{"compound": "LiAg2GaF6", "space_group": "Fm-3m", "method": "r2SCAN meta-GGA", "theoretical density [g cm⁻³]": 5.84, "E_hull (compound itself excluded from the hull) [meV per atom]": 9, "cohesion energy [eV per atom]": 3.84}
{"compound": "NaCa4", "space_group": "P63/mmc", "method": "r2SCAN meta-GGA", "theoretical density [g cm⁻³]": 1.43, "E_hull (compound itself excluded from the hull) [meV per atom]": 32, "cohesion energy [eV per atom]": 1.85, "electronic density of states at the Fermi level N(EF) [per eV per atom]": 1.14}
{"compound": "KBiS2", "space_group": "R-3m", "method": "r2SCAN meta-GGA", "theoretical density [g cm⁻³]": 4.75, "E_hull (compound itself excluded from the hull) [meV per atom]": -70}
{"compound": "Cs2PdBi2", "space_group": "Cmcm", "method": "r2SCAN+rVV10", "theoretical density [g cm⁻³]": 6.58, "E_hull (compound itself excluded from the hull) [meV per atom]": -38, "cohesion energy [eV per atom]": 2.73}
{"compound": "LiPd2Cu", "space_group": "Fm-3m", "method": "r2SCAN meta-GGA", "theoretical density [g cm⁻³]": 8.97, "E_hull (compound itself excluded from the hull) [meV per atom]": 20, "cohesion energy [eV per atom]": 3.70, "electronic density of states at the Fermi level N(EF) [per eV per atom]": 0.34}
{"compound": "KLi2FeF6", "space_group": "R3", "method": "r2SCAN+U", "theoretical density [g cm⁻³]": 3.00, "E_hull (compound itself excluded from the hull) [meV per atom]": 59}
{"compound": "CaCu2Te2", "space_group": "P-3m1", "method": "r2SCAN meta-GGA", "theoretical density [g cm⁻³]": 5.89, "E_hull (compound itself excluded from the hull) [meV per atom]": 84, "cohesion energy [eV per atom]": 3.61}
{"compound": "Lu2SnSe4", "space_group": "Fd-3m", "method": "r2SCAN+rVV10", "theoretical density [g cm⁻³]": 6.34, "E_hull (compound itself excluded from the hull) [meV per atom]": 97, "cohesion energy [eV per atom]": 4.89}
{"compound": "Sr3Co4Ge4", "space_group": "I-43m", "method": "r2SCAN meta-GGA", "theoretical density [g cm⁻³]": 6.22, "cohesion energy [eV per atom]": 3.96, "electronic density of states at the Fermi level N(EF) [per eV per atom]": 0.271}
{"compound": "K2PtS2", "space_group": "Immm", "method": "r2SCAN+rVV10", "theoretical density [g cm⁻³]": 4.74, "E_hull (compound itself excluded from the hull) [meV per atom]": -120, "cohesion energy [eV per atom]": 3.94}
{"compound": "GdThIr2H4", "space_group": "Amm2", "method": "r2SCAN meta-GGA", "theoretical density [g cm⁻³]": 12.35, "cohesion energy [eV per atom]": 4.93, "electronic density of states at the Fermi level N(EF) [per eV per atom]": 0.226}
{"compound": "GeSiO4", "space_group": "I-4", "method": "r2SCAN meta-GGA", "theoretical density [g cm⁻³]": 2.98, "cohesion energy [eV per atom]": 5.69}
{"compound": "SrBi", "space_group": "P63/mmc", "method": "r2SCAN meta-GGA", "theoretical density [g cm⁻³]": 6.19, "E_hull (compound itself excluded from the hull) [meV per atom]": -11, "cohesion energy [eV per atom]": 3.06, "electronic density of states at the Fermi level N(EF) [per eV per atom]": 0.29}
{"compound": "GdWH8", "space_group": "I4mm", "method": "r2SCAN meta-GGA", "theoretical density [g cm⁻³]": 6.70, "cohesion energy [eV per atom]": 3.24}
{"compound": "PbGaI5", "space_group": "P4/n", "method": "r2SCAN+rVV10", "theoretical density [g cm⁻³]": 5.15, "cohesion energy [eV per atom]": 2.51}
{"compound": "Pd3Tl2Se2", "space_group": "R-3m", "method": "DFT (PBE)", "theoretical density [g cm⁻³]": 9.57, "E_hull (compound itself excluded from the hull) [meV per atom]": -16, "cohesion energy [eV per atom]": 3.26, "electronic density of states at the Fermi level N(EF) [per eV per atom]": 0.54}
{"compound": "Ca2GaGeN2", "space_group": "P4mm", "method": "r2SCAN+rVV10", "theoretical density [g cm⁻³]": 4.43, "E_hull (compound itself excluded from the hull) [meV per atom]": 19, "cohesion energy [eV per atom]": 4.41, "electronic density of states at the Fermi level N(EF) [per eV per atom]": 0.14}
{"compound": "Ni3GaAl4Si", "space_group": "P3m1", "method": "r2SCAN meta-GGA", "theoretical density [g cm⁻³]": 4.87, "E_hull (compound itself excluded from the hull) [meV per atom]": 73, "cohesion energy [eV per atom]": 4.44, "electronic density of states at the Fermi level N(EF) [per eV per atom]": 0.37}
{"compound": "tetragonal TlInTe2", "space_group": "I4/mcm", "method": "r2SCAN+rVV10", "theoretical density [g cm⁻³]": 7.27, "E_hull (compound itself excluded from the hull) [meV per atom]": -82, "cohesion energy [eV per atom]": 2.98}
{"compound": "ErGeNbO6", "space_group": "P312", "method": "r2SCAN meta-GGA", "theoretical density [g cm⁻³]": 6.62, "E_hull (compound itself excluded from the hull) [meV per atom]": 90}
{"compound": "SrGeI4", "space_group": "P21/m", "method": "r2SCAN+rVV10", "theoretical density [g cm⁻³]": 4.60, "E_hull (compound itself excluded from the hull) [meV per atom]": 22, "cohesion energy [eV per atom]": 3.07}
{"compound": "MgAl2S4", "space_group": "Pnma", "method": "r2SCAN meta-GGA", "theoretical density [g cm⁻³]": 2.55, "E_hull (compound itself excluded from the hull) [meV per atom]": -31, "cohesion energy [eV per atom]": 4.36}
{"compound": "SbCl3", "space_group": "R3c", "method": "PBE+D3", "theoretical density [g cm⁻³]": 3.12, "expt.": "SbCl3 (Pnma): density 3.14 g/cm³ (from unit cell)"}
{"compound": "Pd6Si2P", "space_group": "P-62m", "method": "r2SCAN meta-GGA", "theoretical density [g cm⁻³]": 9.48, "E_hull (compound itself excluded from the hull) [meV per atom]": 22, "cohesion energy [eV per atom]": 4.76, "electronic density of states at the Fermi level N(EF) [per eV per atom]": 0.16}
{"compound": "BaInSn3", "space_group": "I4mm", "method": "r2SCAN meta-GGA", "theoretical density [g cm⁻³]": 6.31, "E_hull (compound itself excluded from the hull) [meV per atom]": 44, "cohesion energy [eV per atom]": 3.24, "electronic density of states at the Fermi level N(EF) [per eV per atom]": 0.36}
{"compound": "KMgSb", "space_group": "P4/nmm", "method": "r2SCAN+rVV10", "theoretical density [g cm⁻³]": 3.27, "E_hull (compound itself excluded from the hull) [meV per atom]": -128, "cohesion energy [eV per atom]": 2.59}
{"compound": "ScAgSb2", "space_group": "P4/nmm", "method": "DFT (PBEsol)", "theoretical density [g cm⁻³]": 7.56, "electronic density of states at the Fermi level N(EF) [per eV per atom]": 0.29}
{"compound": "LiAlF4", "space_group": "I-4", "method": "r2SCAN+rVV10", "theoretical density [g cm⁻³]": 1.46, "E_hull (compound itself excluded from the hull) [meV per atom]": 168, "cohesion energy [eV per atom]": 5.00}
{"compound": "K2Pd3Te4", "space_group": "Fmmm", "method": "r2SCAN+rVV10", "theoretical density [g cm⁻³]": 5.74, "E_hull (compound itself excluded from the hull) [meV per atom]": 7, "cohesion energy [eV per atom]": 3.47}
{"compound": "ordered Ba0.5Sr0.5B2C2", "space_group": "P4/m", "method": "r2SCAN meta-GGA", "theoretical density [g cm⁻³]": 4.15, "E_hull (compound itself excluded from the hull) [meV per atom]": 36, "cohesion energy [eV per atom]": 6.22}
{"compound": "Sr3WP4", "space_group": "I-43m", "method": "DFT (PBE)", "theoretical density [g cm⁻³]": 4.52, "E_hull (compound itself excluded from the hull) [meV per atom]": 170, "cohesion energy [eV per atom]": 4.13}
{"compound": "Ca2CdSb2", "space_group": "Cmc21", "method": "r2SCAN+rVV10", "theoretical density [g cm⁻³]": 4.95, "E_hull (compound itself excluded from the hull) [meV per atom]": -35, "cohesion energy [eV per atom]": 3.23}